| Formula | Symmetry | System | Method | Remark | Result | expt. |
|---|---|---|---|---|---|---|
| bixbyite Sc2O3 | - | missing Sc atom (V_Sc), Sc site surrounded by 6 O atoms averaging 2.12 Å away, m_tot(q = +2) = 1 μB, m_tot(q = +1) = 0 μB | r2SCAN | the same atoms are lower as another defect; the spin is unsure; may be a broken-symmetry spin state; this method missed its lab check | (+2/+1) charge transition level above the VBM 0.03 eV; (+2/+1) charge transition level below the CBM 4.41 eV | - |
| monoclinic HfO2 | P21/c | C on O's site next to La on Hf's site, on the O site with 4 Hf neighbours at a mean 2.20 Å, net spin 0 μB at charge -1 and 1 μB at charge -2, in a metastable form at charge -1 | r2SCAN | a lower electronic state was found; this method missed its lab check | (-1/-2) charge transition level above the VBM 1.89 eV; (-1/-2) charge transition level below the CBM 2.70 eV | - |
| 3C-SiC | - | Al dopant on a Si site (Al_Si), overall spin moment 1 μB when the defect charge is 0, 0 μB when it is -1 | HSE06 | - | (0/-1) charge transition level above the VBM 0.19 eV; (0/-1) charge transition level below the CBM 2.04 eV | SiC (3C, F-43m): defect level above the valence band 250 meV (for Al, 298 K, acceptor), defect level above the valence band 254 meV (for Al, acceptor, cubic site, photoluminescence) |
| Mg3CdTe4 | P-43m | Ge on Te's site, an ordered alloy | HSE06 | spin-orbit coupling matters here, and is left out; the host's gap may be too narrow | (+4/+2) charge transition level above the VBM 0.33 eV; (+4/+2) charge transition level below the CBM 2.42 eV; (+2/0) charge transition level above the VBM 0.83 eV; (+2/0) charge transition level below the CBM 1.93 eV; (0/-1) charge transition level above the VBM 1.47 eV; (0/-1) charge transition level below the CBM 1.29 eV | - |
| monoclinic ZrO2 | No. 14 | C dopant on an O site (C_O), O site surrounded by 3 Zr atoms averaging 2.09 Å away, m_tot(q = +6) = 0 μB, m_tot(q = +5) = 1 μB | HSE06 | it has rearranged away from the named sites; one charge is never the lowest (negative U); an unsure charge correction | (+6/+5) charge transition level above the VBM 3.07 eV; (+6/+5) charge transition level below the CBM 2.22 eV | - |
| Aurivillius-phase SrBi2Ta2O9 | Cmc21 | Cr on Bi's site | HSE06 | less sure for a partly filled d or f shell; the host's gap is unsure; this method missed its lab check | (+3/0) charge transition level above the VBM 1.52 eV; (+3/0) charge transition level below the CBM 2.23 eV; (0/-1) charge transition level above the VBM 2.93 eV; (0/-1) charge transition level below the CBM 0.83 eV | - |
| Se-substitutional Br in freestanding ML 1T-PtSe2 | - | - | HSE06 | a charge is only barely stable; such values missed their lab check | (0/-1) charge transition level above the VBM 1.84 eV; (0/-1) charge transition level below the CBM 0.14 eV; ε(0/-1) vs. vacuum -4.29 eV | - |
| α-Al2O3 | R-3c | F on O's site next to interstitial H, net spin 0 μB at charge +2 and 1 μB at charge +1, in a metastable form at charge +2 | HISS | one charge is never the lowest (negative U); the pair isn't bound at some charges; this method missed its lab check | (+2/+1) charge transition level above the VBM 6.43 eV; (+2/+1) charge transition level below the CBM 3.01 eV | - |
| Si2CN4 | No. 41 | Pb dopant on a C site (Pb_C) | G₀W₀@r2SCAN + r2SCAN relaxation energies | spin-orbit coupling matters here, and is left out; a charge may not be stable; an unsure finite-size correction; the carriers may be the host's own; the host's gap may be too narrow; not converged with the cell's size; not checked against measurements | (-2/-3) charge transition level above the VBM 6.36 eV | - |
| rock salt PbSe | - | Ir dopant on a Pb site (Ir_Pb) | HSE06 + a hydrogenic model with r2SCAN's band mass | spin-orbit coupling matters here, and is left out; less sure for a partly filled d or f shell; this method missed its lab check | (+1/0) charge transition level above the VBM 0.72 eV; (+1/0) charge transition level below the CBM 0.00 eV | - |
| zinc blende GaAs | No. 216 | Ag dopant on a Ga site (Ag_Ga), overall spin moment 1 μB when the defect charge is -1, 0 μB when it is -2 | HSE06 | - | (-1/-2) charge transition level above the VBM 0.58 eV; (-1/-2) charge transition level below the CBM 0.77 eV | GaAs (F-43m): defect level above the valence band 0.238 eV (for Ag, acceptor, second of two levels) |
| MgZn7Se8 | F-43m | Ag on Mg's site, an ordered alloy | HSE06 | less sure for a partly filled d or f shell; a lower state may be missing; a charge may not be stable; the host's gap may be too narrow | (+1/0) charge transition level above the VBM 0.07 eV; (+1/0) charge transition level below the CBM 2.43 eV | - |